First-principles data

At the HSE06 on r²SCAN geometries level, an In atom (neighbours O at 2.16, 2.29, 2.32, 2.39 and 2.52 Å; nearest metal Ga at 3.06 Å; 2.62 Å from the defect) with the most spin in its sphere at an O vacancy (charge +1; the missing O was bonded to 1 In, 1 Ga and 1 Zn; nearest metals Ga at 1.9 Å, Zn at 2.0 Å, In at 2.6 Å, In at 3.1 Å and Ga at 3.4 Å) in In-Ga-Zn oxide (amorphous, 1:2:1 metal atomic ratio) (remark: not checked against measurements; a learned potential made the glass; this method's Ga and In couplings were 30 to 70% too small in two measured radicals; the isotropic part lacks core polarization; this form is never the stable one in HSE06) shows an A_iso(¹¹⁵In) of 7539 MHz, a smallest-magnitude principal value of the ¹¹⁵In hyperfine tensor of 7472 MHz, a ¹¹⁵In A-tensor principal value (middle by absolute value) of 7473 MHz and a ¹¹⁵In HFCC (largest-magnitude principal component) of 7673 MHz.
At the r2SCAN meta-GGA level, an In atom (neighbours O at 2.10, 2.13, 2.23 and 2.33 Å; nearest metal Ga at 2.91 Å; 1.97 Å from the defect) with the most spin in its sphere at an O vacancy (charge +1; the missing O was bonded to 2 In and 1 Ga; nearest metals Ga at 1.9 Å, In at 2.0 Å, In at 2.5 Å, Ga at 3.3 Å and In at 3.7 Å) in low-density amorphous InGaZnO4 (4.75 g/cm³) (remark: not checked against measurements; a learned potential made the glass; this method's Ga and In couplings were 30 to 70% too small in two measured radicals; the isotropic part lacks core polarization; this form is never the stable one in HSE06) shows an A_iso(¹¹⁵In) of 2467 MHz, a smallest-magnitude principal value of the ¹¹⁵In hyperfine tensor of 2398 MHz, a ¹¹⁵In A-tensor principal value (middle by absolute value) of 2404 MHz and a ¹¹⁵In HFCC (largest-magnitude principal component) of 2600 MHz.
According to LAK on r²SCAN geometries, an In atom (neighbours O at 2.12, 2.19, 2.26 and 2.39 Å; H at 2.16 Å; nearest metal Ga at 2.95 Å; 2.16 Å from the defect) with the most spin in its sphere at an O vacancy holding one H (charge 0; as H on metal; the missing O was bonded to 1 In, 1 Ga and 1 Zn; nearest metals Zn at 1.9 Å, In at 2.2 Å, Ga at 2.9 Å, Zn at 3.3 Å and Zn at 3.7 Å) in amorphous In-Ga-Zn oxide (In:Ga:Zn = 1:3:2) (remark: not checked against measurements; a learned potential made the glass; the isotropic part lacks core polarization; this form is never the stable one in HSE06) has an A_iso(¹¹⁵In) of 2660 MHz, a smallest-magnitude principal value of the ¹¹⁵In hyperfine tensor of 2580 MHz, a ¹¹⁵In A-tensor principal value (middle by absolute value) of 2581 MHz and a ¹¹⁵In HFCC (largest-magnitude principal component) of 2820 MHz.
At the HSE06 on r²SCAN geometries level, an In atom (neighbours O at 2.05, 2.07, 2.14 and 2.53 Å; nearest metal Ga at 2.83 Å; 1.96 Å from the defect) with the most spin in its sphere at an O vacancy (charge +1; the missing O was bonded to 2 In and 1 Ga; nearest metals Ga at 1.6 Å, In at 2.0 Å, Zn at 3.2 Å, Zn at 3.3 Å and In at 3.3 Å) in In-Ga-Zn oxide (amorphous, 5:1:6 metal atomic ratio) (remark: not checked against measurements; a learned potential made the glass; this method's Ga and In couplings were 30 to 70% too small in two measured radicals; the isotropic part lacks core polarization; this form is never the stable one in HSE06) shows an A_iso(¹¹⁵In) of 1630 MHz, a smallest-magnitude principal value of the ¹¹⁵In hyperfine tensor of 1530 MHz, a ¹¹⁵In A-tensor principal value (middle by absolute value) of 1536 MHz and a ¹¹⁵In HFCC (largest-magnitude principal component) of 1822 MHz.
At the LAK on r²SCAN geometries level, an In atom (neighbours O at 2.03, 2.10, 2.13, 2.21 and 2.32 Å; nearest metal Zn at 2.90 Å; 2.37 Å from the defect) at an O vacancy (charge +1; the missing O was bonded to 1 In and 3 Zn; nearest metals Zn at 2.0 Å, Zn at 2.2 Å, In at 2.4 Å, Zn at 2.8 Å and Zn at 3.4 Å) in a-In-Zn-O (cation ratio In:Zn = 1:3) (remark: not checked against measurements; a learned potential made the glass; it may ionize in a larger cell; the isotropic part lacks core polarization; this form is never the stable one in HSE06) shows an A_iso(¹¹⁵In) of 66.0 MHz, a smallest-magnitude principal value of the ¹¹⁵In hyperfine tensor of 59.0 MHz, a ¹¹⁵In A-tensor principal value (middle by absolute value) of 60.0 MHz and a ¹¹⁵In HFCC (largest-magnitude principal component) of 77.0 MHz.
According to r2SCAN meta-GGA, an In atom (neighbours O at 2.06, 2.09 and 2.09 Å; nearest metal Zn at 3.05 Å; 1.82 Å from the defect) with the most spin in its sphere at an O vacancy (charge +1; the missing O was bonded to 1 In, 1 Ga and 2 Zn; nearest metals In at 1.8 Å, Zn at 2.4 Å, Zn at 2.4 Å, Ga at 2.7 Å and Zn at 3.4 Å) in In-Ga-Zn oxide (amorphous, 1:1:2 metal atomic ratio) (remark: not checked against measurements; a learned potential made the glass; this method's Ga and In couplings were 30 to 70% too small in two measured radicals; the isotropic part lacks core polarization; this form is never the stable one in HSE06) has an A_iso(¹¹⁵In) of 4546 MHz, a smallest-magnitude principal value of the ¹¹⁵In hyperfine tensor of 4438 MHz, a ¹¹⁵In A-tensor principal value (middle by absolute value) of 4439 MHz and a ¹¹⁵In HFCC (largest-magnitude principal component) of 4761 MHz.
At the HSE06 on r²SCAN geometries level, an In atom (neighbours O at 2.06, 2.10, 2.20, 2.20, 2.45 and 2.48 Å; nearest metal Ga at 3.01 Å; 5.13 Å from the defect) at an O vacancy (charge +1; the missing O was bonded to 1 In and 2 Ga; nearest metals Ga at 1.8 Å, In at 2.3 Å, Ga at 2.6 Å, Ga at 3.4 Å and Ga at 3.8 Å) in In-Ga-Zn oxide (amorphous, 2:3:1 metal atomic ratio) (remark: not checked against measurements; a learned potential made the glass; this method's Ga and In couplings were 30 to 70% too small in two measured radicals; the isotropic part lacks core polarization; this form is never the stable one in HSE06) shows an A_iso(¹¹⁵In) of 66.4 MHz, a smallest-magnitude principal value of the ¹¹⁵In hyperfine tensor of 64.3 MHz, a ¹¹⁵In A-tensor principal value (middle by absolute value) of 64.6 MHz and a ¹¹⁵In HFCC (largest-magnitude principal component) of 70.4 MHz.
At the LAK on r²SCAN geometries level, an In atom (neighbours O at 2.01, 2.04, 2.12 and 2.14 Å; nearest metal Zn at 2.90 Å; 4.53 Å from the defect) at an O vacancy (charge +1; the missing O was bonded to 1 In, 1 Ga and 2 Zn; nearest metals Ga at 1.8 Å, In at 2.3 Å, Zn at 2.3 Å, Zn at 2.5 Å and Zn at 3.4 Å) in amorphous In-Ga-Zn oxide (In:Ga:Zn = 4:1:1) (remark: not checked against measurements; a learned potential made the glass; it may ionize in a larger cell; the isotropic part lacks core polarization; this form is never the stable one in HSE06) shows an A_iso(¹¹⁵In) of 93.0 MHz, a smallest-magnitude principal value of the ¹¹⁵In hyperfine tensor of 90.0 MHz, a ¹¹⁵In A-tensor principal value (middle by absolute value) of 90.0 MHz and a ¹¹⁵In HFCC (largest-magnitude principal component) of 99.0 MHz.
At the r2SCAN meta-GGA level, an In atom (neighbours O at 2.05, 2.05, 2.15, 2.16 and 2.29 Å; nearest metal Zn at 2.98 Å; 5.14 Å from the defect) at an O vacancy (charge +1; the missing O was bonded to 2 In and 1 Ga; nearest metals Ga at 1.8 Å, In at 2.1 Å, In at 2.4 Å, In at 2.8 Å and Ga at 3.4 Å) in In-Ga-Zn oxide (amorphous, 2:1:1 metal atomic ratio) (remark: not checked against measurements; a learned potential made the glass; this method's Ga and In couplings were 30 to 70% too small in two measured radicals; the isotropic part lacks core polarization; this form is never the stable one in HSE06) shows an A_iso(¹¹⁵In) of 77.9 MHz, a smallest-magnitude principal value of the ¹¹⁵In hyperfine tensor of 75.7 MHz, a ¹¹⁵In A-tensor principal value (middle by absolute value) of 75.8 MHz and a ¹¹⁵In HFCC (largest-magnitude principal component) of 82.4 MHz.
At the r2SCAN meta-GGA level, an In atom (neighbours O at 2.13, 2.20, 2.21, 2.26, 2.26 and 2.33 Å; nearest metal Zn at 3.10 Å; 4.94 Å from the defect) at an O vacancy (charge +1; the missing O was bonded to 3 In and 1 Zn; nearest metals Zn at 2.0 Å, In at 2.1 Å, In at 2.5 Å, In at 3.0 Å and Zn at 3.6 Å) in In-Ga-Zn oxide (amorphous, 4:2:3 metal atomic ratio) (remark: not checked against measurements; a learned potential made the glass; it may ionize in a larger cell; this method's Ga and In couplings were 30 to 70% too small in two measured radicals; the isotropic part lacks core polarization; this form is never the stable one in HSE06) shows an A_iso(¹¹⁵In) of 209 MHz, a smallest-magnitude principal value of the ¹¹⁵In hyperfine tensor of 205 MHz, a ¹¹⁵In A-tensor principal value (middle by absolute value) of 206 MHz and a ¹¹⁵In HFCC (largest-magnitude principal component) of 217 MHz.
At the HSE06 on r²SCAN geometries level, an In atom (neighbours O at 2.06, 2.11, 2.14, 2.14, 2.41 and 2.52 Å; nearest metal Ga at 2.92 Å; 3.45 Å from the defect) at interstitial H (charge 0; as H on metal; nearest metals Ga at 2.2 Å, Ga at 2.9 Å, In at 3.1 Å, Ga at 3.3 Å and Ga at 3.3 Å) in a-In-Ga-O (cation ratio In:Ga = 1:5) (remark: a learned potential made the glass; the structure isn't a minimum in HSE06; this method's Ga and In couplings were 30 to 70% too small in two measured radicals; the isotropic part lacks core polarization; this form is never the stable one in HSE06) shows an A_iso(¹¹⁵In) of -8.4 MHz, a smallest-magnitude principal value of the ¹¹⁵In hyperfine tensor of -7.9 MHz, a ¹¹⁵In A-tensor principal value (middle by absolute value) of -8.4 MHz and a ¹¹⁵In HFCC (largest-magnitude principal component) of -9.0 MHz.
At the HSE06 on r²SCAN geometries level, an In atom (neighbours O at 2.13, 2.18, 2.22, 2.25 and 2.26 Å; H at 2.06 Å; nearest metal Ga at 3.08 Å; 2.06 Å from the defect) at an O vacancy holding one H (charge 0; as H on metal; the missing O was bonded to 2 In and 1 Ga; nearest metals Ga at 1.8 Å, In at 2.2 Å, In at 2.3 Å, Ga at 3.0 Å and Ga at 3.4 Å) in amorphous In-Ga oxide (In:Ga = 1:2) (remark: not checked against measurements; a learned potential made the glass; this method's Ga and In couplings were 30 to 70% too small in two measured radicals; the isotropic part lacks core polarization; this form is never the stable one in HSE06) shows an A_iso(¹¹⁵In) of 77.5 MHz, a smallest-magnitude principal value of the ¹¹⁵In hyperfine tensor of 70.4 MHz, a ¹¹⁵In A-tensor principal value (middle by absolute value) of 71.4 MHz and a ¹¹⁵In HFCC (largest-magnitude principal component) of 90.8 MHz.